First-principles data

compound & symmetry & case & theory & remark & result \\
\hline
monoclinic IGZO & P2/m & Fe_{Ga}, Ga and Zn ordered in rows, charge +1, spin 2, about Cs symmetry, nucleus: O with 1 Fe at 1.81 Å and 3 In at 2.33 to 2.34 Å, 1.81 Å from the atom with the most spin & hybrid DFT (HSE06) & - & ¹⁷O A-tensor eigenvalue of smallest magnitude 7.40 MHz; intermediate-magnitude principal value of the ¹⁷O hyperfine tensor -10.9 MHz; ¹⁷O principal hyperfine coupling constant (largest in magnitude) -11.2 MHz; A_iso^core(¹⁷O) -0.42 MHz \\
cubic tungsten & Im-3m & random distribution of interstitial boron, concentration of 12.0 per 100 host sites & r2SCAN on PBEsol geometries & - & N(EF) 0.46 states/(eV atom) \\
amorphous Al2O3 film on amorphous InGaZnO4 & - & In atom (bonded to 4 O at 2.02 to 2.14 Å; 3.1 Å from the defect's centre; 0.7 Å into the amorphous InGaZnO4 from the interface) at an O vacancy with added N (charge +3; spin moment 2 μB; 2.7 Å into the amorphous InGaZnO4 from the interface) in a stack & hybrid DFT (HSE06) & one small model of the interface; includes a wider rearrangement of the stack; atoms move off their sites & net charge on In from ground-state IAO population analysis 1.28 e \\
silicon (100)-(2×1) with a single chlorine on each dimer atom & - & etch step (*Si)2(*SiCl)GeCl + HCl(g) → (*Si)(*SiCl)GeCl2 + *SiH (HCl breaking the Ge-Si back bond; Ge in place of the reacting Si atom), 1.18 nm² slab cell & ωB97M-V//r2SCAN+rVV10 & not checked against measurements & binding energy of the reactant on the surface before reaction (negative if bound) -0.17 eV; energy change from the separated reactants to the product 0.37 eV \\
a free-standing (111) film of 3 cation layers cut from cubic (Fm-3m) HfO2 & - & bare, held to its symmetry & HSE06 on r2SCAN+rVV10 geometries & this method missed its lab check; keeps its phase only while its symmetry is held; the k-mesh can miss a band edge & ionization energy from the bulk VBM averaged over both surfaces 7.80 eV \\
a-SiO2 slab with 4.1 surface OH per nm² & - & reaction O-[C6H15Si]* + MoCl5 → O-MoCl4* + [C6H15Si]Cl at a full inhibitor layer of butyl(dimethylamino)dimethylsilane (bound by SiMe2(nBu)(NMe2) + H* → SiC6H15* + C2H7N; 2.1 per nm²), less one molecule per cell,, in-plane cell area 1.45 nm² & rev-vdW-DF2//r2SCAN+rVV10 & not checked against measurements; one patch of a glass that a learned potential made; the slab has a lower form & transition-state level, with the zero of energy at the separated reactants 1.43 eV; surface reaction barrier starting from the adsorbed state 2.05 eV; energy of the adsorbed products relative to the separated reactants 0.14 eV; E(separated products) − E(separated reactants) 0.21 eV \\
Ni(111) with adsorbed NO and no other surface species or termination layer & - & associative (non-dissociative) adsorption at 1.20 nm⁻² & rev-vdW-DF2 & - & length of the shortest adsorbate-to-surface N-Ni bond 1.86 angstrom \\
unsupported 3-cation-layer slab model of the brookite TiO2 (001) surface & - & indexed with a = 9.2 Å, b = 5.4 Å, c = 5.1 Å, no adsorbates & r2SCAN+rVV10 & not checked against measurements; it may have no barrier to the lower form; only metastable & surface stress f along the 5.44 Å cell axis (f > 0 for tension) 2.68 N/m; surface stress in the in-plane direction orthogonal to the 5.44 Å edge of the surface cell (positive values tensile) 1.90 N/m; abs. shear surface stress (along the 5.44 Å cell axis) 0.02 N/m \\
cyclic C(CH2CH3)CH2CH2CHCHCH adsorbed on the Ru(0001) surface & - & - & detailed balance with unit sticking on optB88-vdW//rev-vdW-DF2 & the same calculation in rev-vdW-DF2 missed its lab check on binding energies & log10(kd/s⁻¹) for desorption at 200 °C -6.6; log10(kd/s⁻¹) for desorption at 300 °C -2.2; log10(kd/s⁻¹) for desorption at 400 °C 0.8 \\
TiN(111) surface with 1 ML of NH at the lattice positions of the next N layer & - & reaction N-H* + Hf(NMe2)4 → N-Hf(NMe2)3* + HNMe2 (Hf(NMe2)4 = tetrakis(dimethylamido)hafnium), in-plane cell area 0.93 nm² & optB88-vdW//r2SCAN+rVV10 & r2SCAN+rVV10 missed its lab check on barriers; crowded by its periodic images & surface reaction barrier starting from the adsorbed state 0.82 eV; transition-state level, with the zero of energy at the separated reactants -0.29 eV \\
4H-silicon carbide & - & (N_{C}–H_{i}) defect complex, at a cubic (k) C lattice site, total spin moment 0 μB in the +2 charge state and 1 μB in the +1 charge state & hybrid DFT (HSE06) & a lower electronic state was found; it has rearranged away from the named sites; one charge is never the lowest (negative U); the pair isn't bound at some charges; from an extrapolated curve; such values missed their lab check & energy released on relaxing charge state +1 from the equilibrium geometry of charge state +2 to its own 1.41 eV \\
a-Si3N4 with 4.3 NH2/nm² and 4.3 NH/nm² & - & reaction [C2H3O2]* + Mo(C6H6)2 → [C2H3O2]Mo(C6H6)* + C6H6 at a full inhibitor layer of acetic acid (bound by AcOH + NH2* → C2H3O2* + NH3; 4.3 per nm²), in-plane cell area 1.16 nm² & r2SCAN+rVV10 & not checked against measurements; from a constrained structure, not a true saddle; its edge-sharing tetrahedra may be unusually reactive; one patch of a glass that a learned potential made; the slab has a lower form; the true top may be higher & surface reaction barrier starting from the adsorbed state 0.80 eV \\
a-Al2O3 & - & reaction Al-O + H2O → Al-OH + H-O of one molecule with one Al-O bond, averaged over 3 representative bonds & rev-vdW-DF2 on r2SCAN+rVV10 geometries & the same calculation in r2SCAN+rVV10 missed its lab check on reaction energies; a learned potential made the glass; the search is unsure in glasses with a metal; many such bonds gave no path; at some sites the attacked bond doesn't fully break; at some sites it includes a lasting rearrangement of the glass & ΔE_rxn (vs. free molecule + empty glass, negative = favourable) 0.73 eV \\
the gas-phase reaction Ga(tBu)Cl2 → GaCl2 + tBu & - & - & CCSD(T)//PBE0-D3(BJ) & not checked against measurements & BDE_298 285.0 kJ/mol \\
ferroelectric Pca2_1 Hf0.5Zr0.5O2(001) film sandwiched between Mo(110) electrodes under short-circuit conditions & - & 8 cation planes thick, ordered alloy, bcc Mo strained to fit the film, abrupt single-domain model, polarization counted from cubic fluorite, polarized from bottom to top, with one O vacancy between cation planes 3 and 4 from the bottom, on a site that is threefold in the bulk, one per 79 Å², neutral cell & r2SCAN+rVV10 & not checked against measurements; the defect is spread over several sites & electrons transferred from defect to bottom-electrode atoms (Bader) 0.37; net electrons gained by the top electrode's host atoms from the defect (QTAIM) 0.17 \\
reaction NH3* + F* → NH2* + HF* on Rh(111) precovered with 6.0 N per nm² & - & slab cell with a surface area of 1.01 nm² & r2SCAN+rVV10//rev-vdW-DF2 & the same calculation in rev-vdW-DF2 missed its lab check on clean surfaces' barriers; the layer has a lower arrangement that the search missed; a lower minimum lies just before the saddle; the slab's lower magnetic state isn't used & activation energy relative to the separately adsorbed reactants 0.97 eV \\